Calculated properties

the gas-phase protolysis NbCp(CO)4 + CH3OH → Nb(CH3O)(CO)4 + CpH was studied in ωB97X-D3(BJ), where its Nb-C distance (reacting bond in the first reactant) equals 2.38 Å, its Nb-C Mayer bond order (reacting bond in the first reactant) equals 1.92, its Hirshfeld charge on the Nb in the first reactant equals 0.33 e, its H-O distance (reacting bond in the second reactant) equals 0.96 Å and its H-O Mayer bond order (reacting bond in the second reactant) equals 0.98.